Simulation summary

the reaction HCOOH* → HCOO* + H* on Ru(10-15) precovered with 1.8 (EtCp) per nm² (1.69 nm² cell) was studied in rev-vdW-DF2, where its O-H distance in the transition state (breaking bond) equals 1.32 Å, its magnitude of the transition state's imaginary frequency (rigid slab) equals 1069 cm-1, its net Bader charge on the adsorbate in the transition state equals -0.41 e and its zero-point correction to the forward barrier equals -0.17 eV.